Calculated properties

Crystal & Space group & Functional & E_form [eV/atom] \\
\hline
PuPd2GeSi & I4mm & r2SCAN & -0.77 \\
SrCaLa & P4/nmm & r2SCAN & 0.03 \\
Ba3Au4Si4 & C2/m & r2SCAN & -0.58 \\
Ba(NO3)Cl & Pnma & r2SCAN & -1.62 \\
Fe2IrCu & P4/mmm & r2SCAN & 0.00 \\
Na3Tm2BiSe6 & C2/m & r²SCAN+rVV10 & -1.61 \\
Fe3N & C2221 & r2SCAN & -0.02 \\
SrCaYBiO6 & P222 & r2SCAN & -2.63 \\